silicon (Si), substitutional Te neighboring substitutional Te, charge 0, atom: Te with 3 Si at 2.57 to 2.58 Å, part of the defect | r2SCAN ΔSCF (remark: such values missed their lab check, which had only other elements; one k-point can split like atoms by about 0.3 eV) | initial-state contribution to the Te 3d core-level shift relative to substitutional Te on the Si site in charge state +2 -1.42 eV